{"compound": "cubic ordered Hg₀.₂₅Cd₀.₇₅Se", "space_group": "P-43m", "method": "r2SCAN+rVV10", "mass per unit volume [g/cm³]": 6.21, "formation energy ΔE_cp relative to the most competing phases [meV/atom]": 9, "cohesive energy (E_coh) [eV per atom]": 2.54}